Calculated properties

| Compound | Symmetry | Method | Bulk modulus B [GPa] |
|---|---|---|---|
| Ba₂SrNAs | P4/mmm | optPBE-vdW | 42 |
| V₂Ag₂C | R-3m | GGA-PBEsol | 153 |
| SrPt₃Si₂ | P6/mmm | HSE | 152 |
| ZrCdIn₂ | P4/mmm | HSE | 87 |
| Ga₇P₃As₂Sb₂ | R3m | GGA-PBEsol | 68 |
| BaSbAsBi | Cm | PET-OMat-S (machine-learned potential) | 25 |
| TaNiTi₂ | P4/mmm | PET-OMat-S (machine-learned potential) | 150 |
| In₂AlBSb₄ | Amm2 | PET-OMAD-S (machine-learned potential) | 52 |